[DFT (r2SCAN)] MgZr₃C₂ (P6₃/mmc): bulk modulus K = 114 GPa
[DFT (r2SCAN)] YRuGe2 (P21/m): bulk modulus K = 118 GPa
[DFT (r2SCAN)] Mg₅NiRh₄ (P4/mmm): bulk modulus K = 121 GPa
[DFT (r2SCAN)] Ca₂Pd₄Ga₅ (Fmmm): bulk modulus K = 93 GPa
[DFT (r2SCAN)] C15 TaBe₂: bulk modulus K = 174 GPa
[DFT (r2SCAN)] LiCAF (LiCAF): bulk modulus K = 75 GPa
[r²SCAN+rVV10] AlCrS₃ (Cmc2₁): bulk modulus K = 46 GPa
[DFT (r2SCAN)] BaNiPdZn (R3m): bulk modulus K = 58 GPa
[DFT (r2SCAN)] SrLa₃Al₈ (R3m): bulk modulus K = 65 GPa
[DFT (r2SCAN)] Ag₃Bi₃SnS₈ (R3̄m): bulk modulus K = 59 GPa
[r²SCAN+rVV10] K₃AuSe₂ (R3̄c): bulk modulus K = 21 GPa
[DFT (r2SCAN)] Ca₂Ni₃PtAs₄ (P4̄m2): bulk modulus K = 113 GPa
[r²SCAN+rVV10] Cs₂NpBr₆ (Fm3̄m): bulk modulus K = 15 GPa
[r²SCAN+U] LiSrCoF6 (P21/c): bulk modulus K = 57 GPa
[DFT (r2SCAN)] Y2Pd3AgGe4 (P-4m2): bulk modulus K = 117 GPa
[DFT (r2SCAN)] YNiAl₆ (P4/mmm): bulk modulus K = 95 GPa